HCOOH* → HCOO* + H* on Ru(10-15) precovered with 1.2 dmbd nm⁻², 1.69 nm² cell, dmbd: 2,3-dimethylbutadiene / harmonic transition-state theory on rev-vdW-DF2 (remark: this method missed its lab check on clean surfaces' barriers) / log10 of the reverse rate constant in s⁻¹ at 300 °C, per site at unit coverages -1.2
dissociation of adsorbed H2O2 into 2 adsorbed OH on Ir(111) at an O precoverage of 9.7 nm⁻², slab cell with a surface area of 1.03 nm² / harmonic transition-state theory on RPBE//rev-vdW-DF2 (remark: the layer rearranges into a higher form than its reference, and a lower one may exist; a structure isn't fully relaxed; the search may have missed a lower arrangement of the layer) / log10 of the reverse rate constant in s⁻¹ at 300 °C, per site at unit coverages -3.3
reaction Ru(Me-amd)2(CO)2* → Ru(Me-amd)(CO)2* + Me-amd* on Ru/Si-terminated CsCl-type RuSi(110), Me-amd: N,N'-dimethylacetamidinate / harmonic transition-state theory on RPBE//rev-vdW-DF2 (remark: the path may rise further; only an estimate, as no saddle converged) / log10 of the reverse rate constant in s⁻¹ at 300 °C, per site at unit coverages -12.6 / log10 of the reactive uptake coefficient per gas-surface collision at T = 300 °C -27.4
step SiH3CH3* → SiH2CH3* + H* on EtCp-precovered CoSi(100) (Co/Si termination, 1.9 EtCp nm⁻²), slab cell with a surface area of 1.56 nm² / harmonic transition-state theory on RPBE//rev-vdW-DF2 / log10 of the reverse rate constant in s⁻¹ at 300 °C, per site at unit coverages 7.8 / decadic logarithm of the reactive sticking coefficient at 300 °C in the absence of blocking by the layer -2.6
reaction Mo(CH2CHCH2)Cp(CO)2* → Mo(CH2CHCH2)(CO)2* + (Cp)* on Mo(321) / harmonic transition-state theory on r²SCAN+rVV10//rev-vdW-DF2 (remark: the same calculation in rev-vdW-DF2 missed its lab check on barriers) / log10 of the reverse rate constant in s⁻¹ at 300 °C, per site at unit coverages -6.7
surface reaction Zn(C2H5)2F(ads) + RhF5(ads) → Rh(C2H5)F5(ads) + Zn(C2H5)F(ads) on Rh(111) / harmonic transition-state theory on optB88-vdW//rev-vdW-DF2 (remark: the same calculation in rev-vdW-DF2 missed its lab check on barriers; only an estimate, as no saddle converged; a reactant or product has no intact minimum; further bonds break past the saddle) / log10 of the reverse rate constant in s⁻¹ at 300 °C, per site at unit coverages 7.7